DFT results

crystal & system & theory & equilibrium length of the product's newly created Al-N bond [angstrom] \\
\hline
β-Si3N4(0001) with 6.0 NH2 and 6.0 NH per nm² & reaction Si-N-H* + AlCl3 → Si-N-AlCl2* + HCl (next cycle's ligand exchange; following N-H* + SiCl4 → N-SiCl3* + HCl and then N-SiCl3* + NH3 → N-SiCl2(NH2)* + HCl and then N-SiCl2(NH2)* + NH3 → N-SiCl(NH2)2* + HCl and then N-SiCl(NH2)2* + NH3 → N-Si(NH2)3* + HCl; the grafted Si is bonded to one NH of the surface), 1.50 nm² cell & r2SCAN+rVV10 & 1.80 \\